Calculated properties

## amorphous InGaZnO₄ surface with OH at an areal density of 6.9 nm⁻², surface Zn atom (bonded to 4 O, and to O of the adsorbate; 2.4 Å below the adsorbate-free surface's top heavy atom) beside the adsorbed product of the step O-AlCl2* + H2O → O-AlCl(OH)* + HCl (earlier: AlCl3 monomer binds at O-H and loses Cl as HCl), adsorbate coverage of 0.86 per nm²
PBEsol ΔSCF on r²SCAN+rVV10 geometries results
remark: its lab check passed, but had no case like this; one small patch, and a learned potential made the glass; the surface is metastable, as it has a lower form; the product may have lower forms
core-level Zn 2p3/2 binding-energy shift (relative to the substrate's own line): -0.12 eV

## amorphous SiO2 with 4.1 OH per nm², reaction O-H* + MoF6 → O-MoF5* + HF at a full inhibitor layer of butylphosphonic acid (bound by BuPO3H2 + OH* → PC4H10O3* + H2O; 3.4 per nm²), less one molecule per cell,, 1.45 nm² cell, gas at 10 Pa
transition-state theory on HSE06-D3(BJ)//r²SCAN+rVV10 results
remark: not checked against measurements; an unconfirmed saddle; one patch of a glass that a learned potential made; the separated products may be too high; the slab has a lower form; with estimated vibrations
log10 of the net rate per site in s⁻¹, ignoring competing reactions (250 °C): -6.6
log10 of the net rate per site in s⁻¹, ignoring competing reactions (400 °C): -5.3
log10 of the net rate per site in s⁻¹, ignoring competing reactions (550 °C): -4.5